Crystal, Space group, Functional, Result
Y3Sc5O4, "C2, No. 5", HSEsol, electronic density of states near the Fermi level (within about 0.4 eV) 0.417 states/eV per atom
ordered Hg0.8Zn0.2S, "I-4m2, No. 119", PET-OMAD-S (machine-learned potential), lowest optical phonon frequency at Γ (imaginary shown as negative) 15.32 cm⁻¹
ordered Mg0.75Zn0.25O, "Imm2, No. 44", SCAN, calculated lowest direct band-gap energy E_dir 3.352 eV
ordered Ba0.5Ca1.5Ag, "P4mm, No. 99", hybrid DFT (HSE06), calculated band-gap energy 0.00 eV